First-principles data

According to DFT (PBEsol), SnGe3Se3Te (Amm2) (+1% biaxial strain in the (100) plane) has a reflectance (589 nm) of 70.90 %, a refractive index at 589 nm of 4.110, an extinction coefficient at 589 nm of 5.512, a refractive index at 193 nm of 1.227, an extinction coefficient at 193 nm of 2.026 and a photon energy at which the absorption coefficient reaches 10 μm⁻¹ of 0.812 eV.